Computed values

formula; space group; system; theory; remark; result
trigonal AgIr2Mg6; P-3m1; -; r2SCAN+SOC; doubtful: it includes the strain energy of another functional's geometry; E_f -0.26 eV per atom
trigonal AlAs6In5; P31m; (10-10) facet, 19.1 Å film; r²SCAN; -; VBM depth below vacuum 5.12 eV
hexagonal MoP2Pd; P63/mmc; neutral Pd antisite on the Mo site, 32-atom cell; MS0; -; mean density of states in a window of roughly ±0.4 eV centred on EF 0.356 states/eV per atom
CePdP; P63/mmc; -; HSE06; -; computed bandgap 0.00 eV
hexagonal Mg3Pt3Zn2; P63/mcm; Ga incorporated on the Zn sublattice, 1 in 8; r²SCAN; -; "lattice parameter a 7.689 Å; lattice parameter c 5.129 Å; ⟨dNN⟩ (dopant site, 8-fold coordination) 2.647 Å; relative variation of the volume per atom 0.194 %"
tetragonal Ga4RhSc5; P4/mmm; (110) facet, 9.3 Å film; PBEsol; -; mean density of states in a window of roughly ±0.2 eV centred on EF 0.725 states/eV per atom
monoclinic Au2CsF7; C2/c; -; r2SCAN+D3(BJ)-ATM; -; E_f -1.65 eV per atom
orthorhombic tungsten diphosphide; Cmc21; Zr incorporated on the W sublattice, 1 in 12; PBEsol; -; substitution energy -0.91 eV
monoclinic Hf5SSe8Te; Cm; -; rVV10; -; volume 26.2 A^3/atom
hexagonal Co3Mn; P-6m2; -; PBEsol; doubtful; volume 10.2 A^3/atom
cubic magnesium dioxide; -; Ta incorporated on the Mg sublattice, 1 in 8; LDA; -; "net spin magnetisation per cell 3 μB; maximum spin magnetic moment on a single atom 0.441 μB"
trigonal MgPt2Si2Y; P-3m1; (11-20) facet, 8.4 Å film; HSE06; -; mean density of states in a window of roughly ±0.2 eV centred on EF 0.415 states/eV per atom
hexagonal C2Nb4SnZn; P-6m2; (11-20) facet, 7.9 Å film; N12; doubtful: it includes the strain energy of another functional's geometry; surface energy per unit area 2.46 J m⁻²
orthorhombic CuLaO3; Pbcm; (010) facet, 19.0 Å film; vdW-DF3-opt1; doubtful: it includes the strain energy of another functional's geometry; surface energy per unit area 1.16 J m⁻²
monoclinic Cd2MgS3TeZn; Cm; -; PBEsol; -; computed bandgap 1.01 eV
tetragonal Ir3Si; I4/mcm; Bi incorporated on the Ir sublattice (12-fold site), 1 in 24; r²SCAN; -; mean density of states in a window of roughly ±0.4 eV centred on EF 0.478 states/eV per atom
Hf2GaAl3; R-3m; neutral Hf-on-Ga antisite, 24-atom cell; r²SCAN; -; "mean radial shift ⟨Δr⟩ of the defect's first neighbours (negative if inward) 0.044 Å; maximum host-atom displacement 0.050 Å"
tetragonal In2OSc4; I4/mmm; (001) facet, 15.1 Å film; v2-sregTM; -; computed bandgap 0.00 eV
alpha-dimagnesium tricarbide; -; Pb incorporated on the Mg sublattice, 1 in 16; r2SCAN+rVV10; -; substitution energy 3.58 eV
tetragonal Hf2Sb; I4/mmm; (001) facet, 18.9 Å film; HLE17; -; mean density of states in a window of roughly ±0.2 eV centred on EF 1.162 states/eV per atom
trigonal GaMn8Zr3; P3m1; neutral missing Zr atom (next to 1 Ga, 12 Mn and 3 Zr), 36-atom cell; PBEsol; -; "mean density of states in a window of roughly ±0.4 eV centred on EF 1.213 states/eV per atom; electron spin polarization in an energy window around EF 1.54 %"
orthorhombic MgRuSi4; Fmmm; neutral native Si interstitial, 24-atom cell; PBEsol; doubtful: the cell, or its vacuum, may be too small for this result; mean density of states in a window of roughly ±0.4 eV centred on EF 0.243 states/eV per atom
orthorhombic AgH4KTl2; Imm2; -; HSE06; -; conduction-band effective mass 0.37 m_0
tetragonal CdSn3Te4; P4/mmm; (110) facet, 9.3 Å film; HISS; -; VBM depth below vacuum 4.56 eV